interstitial Li near the interface of amorphous Al2O3 on amorphous InGa3Zn2O8, 0.6 Å into the amorphous Al2O3 from interface 2, bonded to 1 Al + 5 O at charge +1 by HSE06 (remark: one site in one model) => total spin magnetization in charge state +1 0.00 μ_B, minimum bond length at the Li atom (Li–O bond), charge state +1 1.842 Å, IAO charge on the lithium atom (q = +1) 0.83 e
oxygen vacancy with incorporated fluorine near the interface between amorphous Hf0.5Zr0.5O2 and the amorphous SiO2 beneath it, d_int = 0.3 Å (in a-Hf0.5Zr0.5O2, from interface #1) by HSE06 (remark: one site in one model) => total spin magnetization in charge state +1 0.00 μ_B, minimum bond length at the F atom (F–Si bond), charge state +1 1.627 Å, IAO charge on the fluorine atom (q = +1) -0.50 e
P-on-In defect near the interface of Al2O3 on an In-terminated InP(001) substrate, 0.9 Å from interface 1 toward the InP bulk, top cation-terminated (001) InP/Al2O3 boundary, bonds to 2 O + 2 P by HSE06 (remark: one site in one model; a charge may be bound only by the small cell) => total spin magnetization in charge state +1 1 μ_B, minimum bond length at the P atom (P–O bond), charge state +1 1.511 Å, IAO charge on the phosphorus atom (q = +1) 1.47 e, largest atomic Hirshfeld spin population, on In, charge state +1 0.38 μ_B
V_O–F complex near the SiO2/polar GaN interface, GaN(000-1)/a-SiO2, N face, interface 2, distance 1.4 Å into a-SiO2 by HSE06 (remark: one site in one model) => total spin magnetization in charge state +1 0.00 μ_B, minimum bond length at the F atom (F–Si bond), charge state +1 1.610 Å, IAO charge on the fluorine atom (q = +1) -0.51 e
O-vacancy defect near the SiO2/Si(001) interface, structure 3, interface 1, depth 0.4 Å into a-SiO2, 2 silicon neighbors by HSE06 (remark: one site in one model) => total spin magnetization in charge state 0 0.00 μ_B, minimum Si–Si distance across the vacancy (q = 0) 3.94 Å
H interstitial near the o-HfO2(100)/a-Al2O3 interface, depth 6.3 Å in o-HfO2 (from interface 2), 1 O neighbours at q = +1, 2 Hf neighbours at q = -1 by HSE06 (remark: one site in one model; its depth differs with its charge) => total spin magnetization in charge state +1 0.00 μ_B, minimum bond length at the H atom (H–O bond), charge state +1 0.966 Å, IAO charge on the hydrogen atom (q = +1) 0.36 e
nitrogen vacancy near the interface of (1-100)-oriented GaN with Si3N4, interface 2, depth 3.5 Å into a-Si3N4, 3 silicon neighbors by HSE06 (remark: one site in one model; the defect moves or rebonds away from this site) => total spin magnetization in charge state -1 0.00 μ_B, minimum Si–Si distance across the vacancy (q = -1) 2.50 Å
an O vacancy with added 2 H near the interface of Hf0.5Zr0.5O2/SiO2 on Si(001), 0.1 Å into the amorphous SiO2 from interface 2, the first interface of SiO2 with Hf0.5Zr0.5O2 by HSE06 (remark: one site in one model) => total spin magnetization in charge state +2 0.00 μ_B
a Se vacancy with added 2 H near the interface of amorphous Al2O3 on monolayer WSe2, 1.6 Å into the monolayer WSe2 from interface 1 by HSE06+D3(BJ) (remark: one site in one model) => total spin magnetization in charge state +2 0.00 μ_B
Ti on Si's site with added H near the interface of nitrided SiO2 on the polar faces of 4H-SiC, depth 3.1 Å into 4H-SiC measured from interface 1, the (0001) Si face of 4H-SiC facing nitrided SiO2 by HSE06 (remark: one site in one model; its depth differs with its charge) => total spin magnetization in charge state -2 1 μ_B, largest atomic Hirshfeld spin population, on Ti, charge state -2 0.82 μ_B
Si vacancy with added 2 H near the interface of pseudomorphic Si0.75Ge0.25 on Si(001), 3.4 Å from interface 1 on the Si0.75Ge0.25 side by HSE06 (remark: one site in one model) => total spin magnetization in charge state -2 0.00 μ_B
V_N + H near the Al2O3/GaN(0001) interface, 1.5 Å into the GaN from its (0001) gallium-face interface with Al2O3 (interface 1) by HSE06 (remark: one site in one model; its depth differs with its charge) => total spin magnetization in charge state -2 0.00 μ_B, minimum bond length at the H atom (H–Ga bond), charge state -2 1.793 Å, IAO charge on the hydrogen atom (q = -2) -0.21 e
interstitial-type O defect near the boundary of non-crystalline HfO2 on non-crystalline In2O3, site 0.0 Å deep on the a-HfO2 side of interface 1, coordination 1 Hf + 2 O for q = +2, 2 Hf + 1 In for q = -2 by HSE06 (remark: one site in one model) => total spin magnetization in charge state 0 0.00 μ_B, nearest-neighbour distance of the O atom (O–O), q = 0 1.453 Å, IAO charge on the oxygen atom (q = 0) -0.42 e
N_O-H complex near the a-Al2O3/a-InGaZn4O7 interface, d_int = 0.3 Å (in a-Al2O3, from interface #1) by HSE06 (remark: one site in one model) => total spin magnetization in charge state +1 1 μ_B, largest atomic Hirshfeld spin population, on N, charge state +1 0.59 μ_B
Si dangling bond (backed by two Si and one O) with Al in place of the Si near the interface of HfO2/SiO2 on Si(001), depth 0.5 Å in the Si, lower (001) face against SiO2, interface 4 by HSE06 (remark: one site in one model) => total spin magnetization in charge state -1 1 μ_B, minimum bond length at the Al atom (Al–O bond), charge state -1 1.733 Å, IAO charge on the aluminum atom (q = -1) 0.35 e, largest atomic Hirshfeld spin population, on Al, charge state -1 0.54 μ_B
Ga dangling-bond site backed by three N and substituted with Zn, near the interface of Si3N4 on the polar orientations of Al0.25Ga0.75N, depth 0.6 Å in Al0.25Ga0.75N from interface 1 between metal-polar (0001) Al0.25Ga0.75N and Si3N4 by HSE06 (remark: one site in one model) => total spin magnetization in charge state 0 0.00 μ_B, minimum bond length at the Zn atom (Zn–N bond), charge state 0 1.958 Å, IAO charge on the zinc atom (q = 0) 1.45 e
indium on the silicon site near the interface of a-SiO2 on a-InGaZnO4, interface 1, depth 0.2 Å into a-SiO2, 4 oxygen neighbors by HSE06 (remark: one site in one model) => total spin magnetization in charge state -1 0.00 μ_B, minimum bond length at the In atom (In–O bond), charge state -1 1.954 Å, IAO charge on the indium atom (q = -1) 1.25 e
one bromine atom on free-standing monolayer hexagonal BN with a Stone–Wales defect, where it lands from below, the relaxed defect's two sides differing and one being called the upper by RPBE-D3(0) on r²SCAN+rVV10 geometries (remark: bonds of the sheet break open; new bonds form within the sheet; the atom heals the defect) => net spin magnetisation 1 μ_B
H_i close to the Ge(001)–HfO2 boundary, 0.5 Å into the Ge from interface 2, the lower (001) face of Ge against HfO2, bonded to 1 O at charge +1, bonded to 1 O at charge -1 by HSE06 (remark: one site in one model; the H stays a proton, with its electrons on the stack's own atoms; its depth differs with its charge) => total spin magnetization in charge state -1 0.00 μ_B, minimum bond length at the H atom (H–O bond), charge state -1 0.961 Å, IAO charge on the hydrogen atom (q = -1) 0.39 e
an In vacancy near the interface of Al2O3 on cation-terminated In0.5Ga0.5As(001), 9.3 Å into the In0.5Ga0.5As from interface 2, the lower cation-terminated (001) face of In0.5Ga0.5As against Al2O3, at a site bonded to 4 As by HSE06 (remark: one site in one model) => total spin magnetization in charge state -2 1 μ_B, minimum As–As distance across the vacancy (q = -2) 3.54 Å, largest atomic Hirshfeld spin population, on As, charge state -2 0.50 μ_B
yttrium on the hafnium site near the interface of a-HfO2 on a-InGaZn4O7, interface 1, depth 0.7 Å into a-HfO2, 5 oxygen neighbors by HSE06 (remark: one site in one model) => total spin magnetization in charge state -1 0.00 μ_B, minimum bond length at the Y atom (Y–O bond), charge state -1 2.083 Å, IAO charge on the yttrium atom (q = -1) 1.15 e
an As vacancy near the interface of pseudomorphic In0.5Al0.5As on In0.5Ga0.5As(001), 8.1 Å into the In0.5Al0.5As from interface 2, at a site bonded to 2 Al + 2 In by HSE06 (remark: one site in one model) => total spin magnetization in charge state +1 0.00 μ_B, minimum In–In distance across the vacancy (q = +1) 3.08 Å
oxygen vacancy (V_O) close to the interface of SnO(001) with amorphous Al2O3, interface 2, depth 6.1 Å into a-Al2O3, 3 aluminum neighbors by HSE06+D3(BJ) (remark: one site in one model) => total spin magnetization in charge state +2 0.00 μ_B, minimum Al–Al distance across the vacancy (q = +2) 3.36 Å
O vacancy decorated with NH near the interface of amorphous La2O3 on amorphous SiO2, d_int = 1.8 Å (in a-La2O3, from interface #1) by HSE06 (remark: one site in one model) => total spin magnetization in charge state -1 1 μ_B, largest atomic Hirshfeld spin population, on La, charge state -1 0.17 μ_B
oxygen vacancy with incorporated hydrogen near the interface between amorphous HfO2 and the amorphous InGaZnO4 beneath it, d_int = 0.8 Å (in a-InGaZnO4, from interface #1) by HSE06 (remark: one site in one model; the passivant doesn't stay bonded at the defect) => total spin magnetization in charge state +1 0.00 μ_B, minimum bond length at the H atom (H–O bond), charge state +1 0.972 Å, IAO charge on the hydrogen atom (q = +1) 0.38 e
isolated O2 molecule on a perfect, unsupported InSe monolayer, physically adsorbed by HSE06-D3(BJ) on r²SCAN+rVV10 geometries (remark: the molecule can also react with the sheet) => net spin magnetisation 2 μ_B, calculated band gap at Γ for a periodic sheet of 64 atoms 2.51 eV
Ga vacancy near the pseudomorphic Al0.25Ga0.75N/GaN(0001) interface, 4.2 Å into Al0.25Ga0.75N from interface 1, Ga-face (0001) GaN against Al0.25Ga0.75N, site bonded to 4 N by HSE06 (remark: one site in one model; the defect moves or rebonds away from this site) => total spin magnetization in charge state +2 1 μ_B, minimum N–N distance across the vacancy (q = +2) 1.43 Å, largest atomic Hirshfeld spin population, on N, charge state +2 0.59 μ_B
Si-for-C substitution in the near-interface region of the Al2O3/4H-SiC(0001) stack, interface 2: Al2O3 on the (000-1) C-polar face of 4H-SiC, site 3.2 Å into the 4H-SiC, 4 Si neighbours by HSE06 (remark: one site in one model) => total spin magnetization in charge state +1 1 μ_B, nearest-neighbour distance of the Si atom (Si–Si), q = +1 2.184 Å, IAO charge on the silicon atom (q = +1) -0.13 e, largest atomic Hirshfeld spin population, on Si, charge state +1 0.21 μ_B
As dangling bond (backed by two Ga and one As) with Se in place of the As near the interface of Al2O3 on As-terminated GaAs(001), 1.2 Å inside GaAs from interface 2, where its bottom As-terminated (001) surface meets Al2O3 by HSE06 (remark: one site in one model) => total spin magnetization in charge state 0 0.00 μ_B, minimum bond length at the Se atom (Se–As bond), charge state 0 2.448 Å, IAO charge on the selenium atom (q = 0) -0.05 e
vanadium on Mo's site beside O on Se's site in free-standing monolayer 2H-MoSe2 by HSE06 (remark: such sites, shapes and spins missed their lab check) => spin magnetic moment per supercell, charge state +1 2 μ_B, nearest-neighbor V–O distance in charge state +1 1.95 Å, net Bader charge of V in the +1 charge state 1.44 e, nearest-neighbor O–V distance in charge state +1 1.95 Å, net Bader charge of O in the +1 charge state -1.13 e, spin magnetic moment per supercell, charge state 0 1 μ_B
interstitial-type O defect near the boundary of non-crystalline HfO2 on non-crystalline InGa3Zn2O8, layer: amorphous HfO2, distance from interface 2: 3.4 Å, bonded atoms: 2 Hf + 1 O (charge +2), 3 Hf (charge -2) by HSE06 (remark: one site in one model) => total spin magnetization in charge state +2 0.00 μ_B, nearest-neighbour distance of the O atom (O–O), q = +2 1.468 Å, IAO charge on the oxygen atom (q = +2) -0.41 e
single B atom interacting with a perfect free-standing monolayer of 1H-WSe2, at its landing site by rev-vdW-DF2 on r²SCAN+rVV10 geometries (remark: bonds of the sheet break open) => net spin magnetisation 1 μ_B